First-principles data

- low-density non-crystalline InGaZnO$_4$ (mass density 5.24 g/cm³), H atom (neighbours Ga at 1.53 Å (which has 3 O), Zn at 2.08 Å (3 O); nearest O at 2.12 and 2.71 Å) at an O vacancy with one H 3.9 Å away (charge 0; as H on metal; the missing O was bonded to 1 In, 2 Ga and 1 Zn; the metals nearest to the vacant site are In at 2.0 Å, Zn at 2.3 Å, Zn at 2.4 Å, In at 2.6 Å and Zn at 3.5 Å): r2SCAN (remark: not checked against measurements; a learned potential made the glass; it may ionize in a larger cell; this form is never the stable one in HSE06) isotropic ¹H hyperfine coupling 11.5 MHz, principal ¹H hyperfine value (smallest in size) 10.0 MHz, principal ¹H hyperfine value (middle in size) 10.7 MHz, principal ¹H hyperfine value (largest in size) 13.8 MHz
- a-In-Ga-O (cation ratio In:Ga = 1:5), H atom (neighbours Ga at 1.54 Å (which has 3 O), Ga at 2.02 Å (5 O); nearest O at 2.32 and 2.46 Å) at an O vacancy holding one H (charge 0; as H on metal; the missing O was bonded to 3 Ga; nearest metals Ga at 1.9 Å, Ga at 1.9 Å, Ga at 2.5 Å, Ga at 3.3 Å and Ga at 3.5 Å): HSE06 on r2SCAN geometries (remark: not checked against measurements; a learned potential made the glass; this form is never the stable one in HSE06) isotropic ¹H hyperfine coupling 3.8 MHz, principal ¹H hyperfine value (smallest in size) 2.5 MHz, principal ¹H hyperfine value (middle in size) 2.9 MHz, principal ¹H hyperfine value (largest in size) 6.2 MHz
- amorphous oxide with a metal composition of In:Ga:Zn = 3:1:1, H atom (neighbours Zn at 1.74 Å (which has 3 O), In at 1.93 Å (5 O); nearest O at 2.46 and 2.49 Å) at an O vacancy holding one H (charge 0; as H on metal; the missing O was bonded to 2 In and 1 Zn; nearest metals In at 1.9 Å, Zn at 2.0 Å, In at 2.5 Å, Ga at 3.3 Å and In at 3.5 Å): HSE06 on r2SCAN geometries (remark: not checked against measurements; a learned potential made the glass; it may ionize in a larger cell; this form is never the stable one in HSE06) isotropic ¹H hyperfine coupling 62.2 MHz, principal ¹H hyperfine value (smallest in size) 58.9 MHz, principal ¹H hyperfine value (middle in size) 59.4 MHz, principal ¹H hyperfine value (largest in size) 68.2 MHz
- amorphous In-Ga-Zn oxide (In:Ga:Zn = 1:4:1), H that isn't a hydroxyl's at an O vacancy holding one H (charge 0; with one electron trapped on metals): r2SCAN (remark: not checked against measurements; a learned potential made the glass; such forms are almost never the stable ones; most sites may ionize in a larger cell; some sites aren't minima in HSE06; some sites have a separate and much higher structure than the next lower charge's) isotropic ¹H hyperfine coupling (mean over 21 sites) 78 MHz, isotropic ¹H hyperfine coupling (lowest of 21 sites) -20 MHz, isotropic ¹H hyperfine coupling (highest of 21 sites) 635 MHz, scatter (1σ) of the isotropic ¹H hyperfine coupling (over 21 sites) 148 MHz, isotropic ¹H hyperfine coupling (mean over the 4 sites where it's bonded to 1 Ga) 37 MHz, isotropic ¹H hyperfine coupling (mean over the 9 sites where it's bonded to 2 Ga) 99 MHz
- a-Ga-Zn-O (cation ratio Ga:Zn = 2:1), H atom (neighbours Ga at 1.86 Å (which has 4 O); nearest O at 2.43 and 2.44 Å; H at 0.922 Å) at an O vacancy holding two H (charge +1; as H2; the missing O was bonded to 2 Ga and 2 Zn; nearest metals Ga at 2.2 Å, Ga at 2.3 Å, Zn at 2.3 Å, Zn at 2.4 Å and Zn at 3.4 Å): r2SCAN (remark: not checked against measurements; a learned potential made the glass; this form is never the stable one in HSE06) isotropic ¹H hyperfine coupling 242 MHz, principal ¹H hyperfine value (smallest in size) 227 MHz, principal ¹H hyperfine value (middle in size) 228 MHz, principal ¹H hyperfine value (largest in size) 273 MHz
- a-In-Ga-O (cation ratio In:Ga = 3:1), H atom (neighbours In at 1.87 Å (which has 5 O), In at 1.92 Å (5 O); nearest O at 2.31 and 2.58 Å) at an O vacancy with one H 3.2 Å away (charge 0; as H on metal; the missing O was bonded to 4 In; the metals nearest to the vacant site are In at 1.9 Å, In at 2.0 Å, In at 2.4 Å, In at 3.8 Å and In at 3.8 Å): r2SCAN (remark: not checked against measurements; a learned potential made the glass; it may ionize in a larger cell; this form is never the stable one in HSE06) isotropic ¹H hyperfine coupling 27 MHz, principal ¹H hyperfine value (smallest in size) 25.9 MHz, principal ¹H hyperfine value (middle in size) 26.3 MHz, principal ¹H hyperfine value (largest in size) 28.9 MHz
- a-In-Ga-O (cation ratio In:Ga = 2:1), H atom (neighbours Ga at 1.61 Å (which has 3 O), In at 2.07 Å (4 O); nearest O at 2.46 and 2.53 Å) at an O vacancy holding one H (charge 0; as H on metal; the missing O was bonded to 2 In and 2 Ga; nearest metals In at 1.8 Å, Ga at 2.1 Å, In at 2.5 Å, Ga at 2.9 Å and In at 3.0 Å): HSE06 on r2SCAN geometries (remark: not checked against measurements; a learned potential made the glass; it may ionize in a larger cell; this form is never the stable one in HSE06) isotropic ¹H hyperfine coupling 101 MHz, principal ¹H hyperfine value (smallest in size) 94.0 MHz, principal ¹H hyperfine value (middle in size) 97.0 MHz, principal ¹H hyperfine value (largest in size) 112 MHz
- amorphous Ga-Zn oxide (Ga:Zn = 1:5), H atom (neighbours Zn at 1.64 Å (which has 2 O), Zn at 2.25 Å (4 O); nearest O at 2.83 and 2.85 Å) at an O vacancy holding one H (charge 0; as H on metal; the missing O was bonded to 4 Zn; nearest metals Zn at 1.9 Å, Zn at 2.0 Å, Zn at 2.1 Å, Zn at 2.4 Å and Zn at 3.6 Å): HSE06 on r2SCAN geometries (remark: not checked against measurements; a learned potential made the glass; this form is never the stable one in HSE06) isotropic ¹H hyperfine coupling 72.4 MHz, principal ¹H hyperfine value (smallest in size) 69.8 MHz, principal ¹H hyperfine value (middle in size) 70.6 MHz, principal ¹H hyperfine value (largest in size) 76.8 MHz